a free-standing (100) film of 6 cation layers cut from polar orthorhombic (Pca21) ZrO2, polar axis c, 1×2 cell, bare, doped with 1 N for O and 1 F for O per 51 Å² cell, dopants in the second cation layer / PBEsol on r²SCAN+rVV10 geometries (remark: the same calculation in r2SCAN+rVV10 missed its lab check; the doped film is only metastable; the doped film is only metastable with the dopants in the middle) / energy change on dopant segregation from the middle of the slab (negative if energetically preferred): -0.119 eV per N